First-principles data

At the PBEsol ΔSCF on r2SCAN+rVV10 geometries level, a C atom (in C8H21HfN2; bonded to 3 H and C; one of 4 alike) of the adsorbed product of the step O-Hf(NEt2)3* → O-HfH(NEt2)2* + EtN=CHMe (earlier: Hf(NEt2)4 binds at O-H and loses NEt2 as HNEt2) on (101) face of alpha-cristobalite SiO2 carrying 4.9 hydroxyls per square nanometre as single silanols (adsorbate coverage of 0.61 per nm²) (remark: not checked against measurements; the product may have lower forms) shows a core-level C 1s binding-energy shift (relative to C bonded to 3 H and C in gaseous Hf(NEt2)4) of 0.05 eV.
According to r²SCAN, GaP (F-43m) with B on 3.12% of the Ga sites (7.7×10²⁰ cm⁻³) (periodic array of neutral dopants, at the undoped r2SCAN lattice, no spin-orbit coupling) (remark: not checked against measurements) has an energy shift of the top of the valence band on doping, with the cores of the host atoms lined up of 0.000 eV, an unfolded weight at the valence band edge Ev of 98 %, a B character of the VBM of 0.4 %, a doping-induced conduction band edge shift (aligned at the host cores) of -0.040 eV, a Bloch spectral weight of the CB edge of 92 % and a B character at the bottom of the conduction band of 2.7 %.
At the r²SCAN level, an In atom (with a share of the trapped electrons; neighbours O at 2.13, 2.21, 2.28 and 2.43 Å; H at 2.22 Å; nearest metal In at 2.73 Å; 1.96 Å from the defect) at an O vacancy holding one H (charge -1; as H on metal; the missing O was bonded to 3 In and 1 Ga; nearest metals In at 2.0 Å, Ga at 2.1 Å, In at 2.2 Å, In at 2.2 Å and Zn at 3.3 Å) in amorphous oxide with a metal composition of In:Ga:Zn = 3:1:2 (remark: a learned potential made the glass; it may ionize in a larger cell; metals trap two of the electrons, and in HSE06 such forms are almost never as stable as charge +1) shows an increase in s-electron count within the atomic sphere relative to the same atom without the defect of 0.12.
According to HSE, Pb on Zn's site in zinc-blende ZnS in F-43m (in its lowest form at each charge) (remark: not checked against measurements) has an Ω_rel at q = 0 of 24.1 Å^3, a formation energy sensitivity to equibiaxial tensile strain in the (001) plane for the defect with charge 0, ∂E_form/∂ε of -93 meV/% and a strain derivative of the defect formation energy under uniaxial tension along [110], charge state 0 of -47 meV/%.